DFT results

At the DFT (r2SCAN) level, Ni$_{2}$N (dinickel nitride) in No. 123 shows a colour CIELAB (L*) of 78, a colour CIELAB (a*) of -9, a colour CIELAB (b*) of 9 and a colour CIELAB (C*) of 12. At the DFT (r2SCAN) level, Ba2CuAl4Si3 in P-4m2 shows a colour CIELAB (L*) of 78, a colour CIELAB (a*) of 1, a colour CIELAB (b*) of -2 and a colour CIELAB (C*) of 2. According to DFT (r2SCAN), AgBa$_{4}$ in No. 221 has a colour CIELAB (L*) of 80, a colour CIELAB (a*) of 9, a colour CIELAB (b*) of -5 and a colour CIELAB (C*) of 11. At the DFT (r2SCAN) level, AlAgCuMg$_{3}$Y$_{3}$ in No. 174 shows a colour CIELAB (L*) of 85, a colour CIELAB (a*) of -3, a colour CIELAB (b*) of 7 and a colour CIELAB (C*) of 7. According to DFT (r2SCAN), Ir$_{3}$Se$_{8}$ in No. 148 has a colour CIELAB (L*) of 73, a colour CIELAB (a*) of -2, a colour CIELAB (b*) of 0.00 and a colour CIELAB (C*) of 2. At the DFT (r2SCAN) level, Ga$_{2}$Rh$_{2}$Mg in No. 127 shows a colour CIELAB (L*) of 78, a colour CIELAB (a*) of -2, a colour CIELAB (b*) of 4 and a colour CIELAB (C*) of 5. According to DFT (r2SCAN), Sr2CaPt4Ga3 in P-4m2 has a colour CIELAB (L*) of 75, a colour CIELAB (a*) of -3, a colour CIELAB (b*) of 11 and a colour CIELAB (C*) of 11. According to DFT (r2SCAN), In$_{3}$Zn in No. 166 has a colour CIELAB (L*) of 93, a colour CIELAB (a*) of -2, a colour CIELAB (b*) of -1 and a colour CIELAB (C*) of 2. According to DFT (r2SCAN), Cu$_{6}$Ni in No. 166 has a colour CIELAB (L*) of 86, a colour CIELAB (a*) of 0.00, a colour CIELAB (b*) of 5 and a colour CIELAB (C*) of 5. According to r²SCAN+rVV10, SnAsSe$_{3}$ in No. 186 has a colour CIELAB (L*) of 78, a colour CIELAB (a*) of 0.00, a colour CIELAB (b*) of 2 and a colour CIELAB (C*) of 2. According to DFT (r2SCAN), Zn$_{4}$Sc$_{3}$Ge$_{2}$ in No. 189 has a colour CIELAB (L*) of 78, a colour CIELAB (a*) of -2, a colour CIELAB (b*) of -1 and a colour CIELAB (C*) of 2. According to DFT (r2SCAN), Mg5PdSn in P4/mmm has a colour CIELAB (L*) of 79, a colour CIELAB (a*) of 0.00, a colour CIELAB (b*) of -9 and a colour CIELAB (C*) of 9.